adsorbed CH₂CH splitting into adsorbed CH₂ and CH on θ-CuAl₂(101) (Al/Cu-terminated) by harmonic transition-state theory on RPBE//rev-vdW-DF2 (remark: the barrier may be too low, as DFT didn't follow the whole path) -> lg(k_fwd/s⁻¹) at 200 °C -2.1, lg(k_fwd/s⁻¹) at 300 °C 0.5, lg(k_fwd/s⁻¹) at 400 °C 2.3, log10(k_rev/s⁻¹) at 300 °C, per site at unit coverages 7.5
HCOOH* → HCOO* + H* on Mo(110) precovered with 6.2 O/nm², A = 1.12 nm² by harmonic transition-state theory on optB88-vdW//rev-vdW-DF2 (remark: the same calculation in rev-vdW-DF2 missed its lab check on clean surfaces' barriers; the barrier may be too high, as the path starts above the reactants' lowest state) -> lg(k_fwd/s⁻¹) at 200 °C 9.7, lg(k_fwd/s⁻¹) at 300 °C 10.6, lg(k_fwd/s⁻¹) at 400 °C 11.2
reaction TiF4* → TiF3* + F* on Al-terminated γ-TiAl(110) precovered with 8.8 H per nm², A = 1.37 nm² by harmonic transition-state theory on optB88-vdW//rev-vdW-DF2 (remark: the same calculation in rev-vdW-DF2 missed its lab check on clean surfaces' barriers; may be too fast, as any rise to the separated fragments isn't counted) -> lg(k_fwd/s⁻¹) at 200 °C 0.9, lg(k_fwd/s⁻¹) at 300 °C 3.1, lg(k_fwd/s⁻¹) at 400 °C 4.7, log10 of the reactive sticking coefficient at 300 °C, neglecting site blocking by the layer 0.0
(CH₃)₃CNH₂(ads) → CH₃C(CH₂)(CH₃)NH₂(ads) + H(ads) on Rh(111) at a CH₂CHCH₂ precoverage of 3.0 nm⁻², A = 1.01 nm² by harmonic transition-state theory on optB88-vdW//rev-vdW-DF2 (remark: the same calculation in rev-vdW-DF2 missed its lab check on clean surfaces' barriers; the layer rearranges into a higher form than its reference, and a lower one may exist; may be too fast, as any rise to the separated fragments isn't counted) -> lg(k_fwd/s⁻¹) at 200 °C 3.2, lg(k_fwd/s⁻¹) at 300 °C 4.8, lg(k_fwd/s⁻¹) at 400 °C 5.9
IrH(PF₃)₄(ads) → Ir(PF₃)₄(ads) + H(ads) on Ir(111) at a NH precoverage of 5.6 nm⁻², A = 1.61 nm² by harmonic transition-state theory on r2SCAN+rVV10//rev-vdW-DF2 (remark: the same calculation in rev-vdW-DF2 missed its lab check on clean surfaces' barriers; the layer has a lower arrangement that the search missed; the search may have missed a lower arrangement of the layer; may be too fast, as any rise to the separated fragments isn't counted) -> lg(k_fwd/s⁻¹) at 200 °C 7.5, lg(k_fwd/s⁻¹) at 300 °C 8.5, lg(k_fwd/s⁻¹) at 400 °C 9.2, log10 of the reactive sticking coefficient at 300 °C, neglecting site blocking by the layer -0.9
surface reaction H₂O* + I* → HI* + OH* on D0₂₃-structured ZrAl₃(110) terminated by Al by harmonic transition-state theory on RPBE//rev-vdW-DF2 -> lg(kf/s⁻¹) at 200 °C, site-normalised, unit coverages 3.9, lg(kf/s⁻¹) at 300 °C, site-normalised, unit coverages 5.3, lg(kf/s⁻¹) at 400 °C, site-normalised, unit coverages 6.3, log10(k_rev/s⁻¹) at 300 °C, per site at unit coverages 9.8
Ru(CO)₅* + O* → Ru(CO)₄* + CO₂* on Ru(0001) (5.0 O/nm² precoverage), A = 1.59 nm² by harmonic transition-state theory on RPBE//rev-vdW-DF2 (remark: a ligand is bound by another atom than usual; an adsorbed state may be short-lived; the barrier may be far too high, as the path may not begin at the reactant's lowest pose; may be too fast, as any rise to the separated fragments isn't counted) -> lg(kf/s⁻¹) at 200 °C, site-normalised, unit coverages -7.1, lg(kf/s⁻¹) at 300 °C, site-normalised, unit coverages -3.4, lg(kf/s⁻¹) at 400 °C, site-normalised, unit coverages -0.9
the reaction Al(C2H5)2(dmap)* → Al(C2H5)2* + dmap* on Al-terminated Ni2Al3(10-11), dmap: 1-dimethylamino-2-propoxide by harmonic transition-state theory on optB88-vdW//rev-vdW-DF2 (remark: the same calculation in rev-vdW-DF2 missed its lab check on barriers) -> lg(k_fwd/s⁻¹) at 200 °C 8.0, lg(k_fwd/s⁻¹) at 300 °C 9.0, lg(k_fwd/s⁻¹) at 400 °C 9.7, log10(k_rev/s⁻¹) at 300 °C, per site at unit coverages 8.0, log10 of the reaction probability per incident gas molecule at 300 °C 0.0
the reaction OH* → H* + O* on Hf/N-terminated HfN(100) by harmonic transition-state theory on RPBE//rev-vdW-DF2 (remark: the barrier may be too low, as DFT didn't follow the whole path) -> lg(k_fwd/s⁻¹) at 200 °C -3.9, lg(k_fwd/s⁻¹) at 300 °C -1.2, lg(k_fwd/s⁻¹) at 400 °C 0.7, log10(k_rev/s⁻¹) at 300 °C, per site at unit coverages -1.5
SiN(C(CH₃)(NCH₃))(CH₃)* + H* formation from SiHN(C(CH₃)(NCH₃))(CH₃)* on (110)-oriented, Co/Si-terminated CoSi₂ by harmonic transition-state theory on optB88-vdW//rev-vdW-DF2 (remark: the same calculation in rev-vdW-DF2 missed its lab check on barriers) -> lg(k_fwd/s⁻¹) at 200 °C 4.6, lg(k_fwd/s⁻¹) at 300 °C 6.1, lg(k_fwd/s⁻¹) at 400 °C 7.2, log10(k_rev/s⁻¹) at 300 °C, per site at unit coverages 3.2
the reaction TiCpCl* → Ti(Cp)* + Cl* on Si/Ti-terminated Ti5Si3(0001) by harmonic transition-state theory on optB88-vdW//rev-vdW-DF2 (remark: the same calculation in rev-vdW-DF2 missed its lab check on barriers; the program warned about an electronic state) -> lg(k_fwd/s⁻¹) at 200 °C 8.0, lg(k_fwd/s⁻¹) at 300 °C 8.9, lg(k_fwd/s⁻¹) at 400 °C 9.6, log10(k_rev/s⁻¹) at 300 °C, per site at unit coverages 3.1
the reaction CH3C(N)NC* → CH2C(N)NC* + H* on Al/Ru-terminated RuAl(110) by harmonic transition-state theory on RPBE//rev-vdW-DF2 -> lg(k_fwd/s⁻¹) at 200 °C 0.6, lg(k_fwd/s⁻¹) at 300 °C 2.6, lg(k_fwd/s⁻¹) at 400 °C 4.0, log10(k_rev/s⁻¹) at 300 °C, per site at unit coverages 6.2
Me-amd* + O* → CH₃NC(CH₃)NCH₂* + OH* over the Cu(111) slab, Me-amd: N,N'-dimethylacetamidinate by harmonic transition-state theory on RPBE//rev-vdW-DF2 -> lg(kf/s⁻¹) at 200 °C, site-normalised, unit coverages 3.5, lg(kf/s⁻¹) at 300 °C, site-normalised, unit coverages 5.0, lg(kf/s⁻¹) at 400 °C, site-normalised, unit coverages 6.1, log10(k_rev/s⁻¹) at 300 °C, per site at unit coverages 7.1
SiClI₂_ads → SiClI_ads + I_ads on silicon-terminated Mo₅Si₃(110) by harmonic transition-state theory on rev-vdW-DF2 (remark: this method missed its lab check on barriers; further bonds break past the saddle) -> lg(k_fwd/s⁻¹) at 200 °C 11.2, lg(k_fwd/s⁻¹) at 300 °C 11.5, lg(k_fwd/s⁻¹) at 400 °C 11.7, log10(k_rev/s⁻¹) at 300 °C, per site at unit coverages 3.1
H transfer from adsorbed CH₂C to the Ni/Si-terminated NiSi(010) surface (unit cell with b < a < c) to give CHC* and H* by harmonic transition-state theory on RPBE//rev-vdW-DF2 -> lg(k_fwd/s⁻¹) at 200 °C -1.0, lg(k_fwd/s⁻¹) at 300 °C 1.5, lg(k_fwd/s⁻¹) at 400 °C 3.3, log10(k_rev/s⁻¹) at 300 °C, per site at unit coverages 7.1
the reaction SiHF2* → SiF2* + H* on Mo/Si-terminated tetragonal MoSi2(110) by harmonic transition-state theory on rev-vdW-DF2 (remark: this method missed its lab check on barriers; the saddle has no imaginary mode on a rigid slab; the saddle is mainly another motion than the bond's breaking) -> lg(k_fwd/s⁻¹) at 200 °C 10.8, lg(k_fwd/s⁻¹) at 300 °C 11.2, lg(k_fwd/s⁻¹) at 400 °C 11.5, log10(k_rev/s⁻¹) at 300 °C, per site at unit coverages 9.8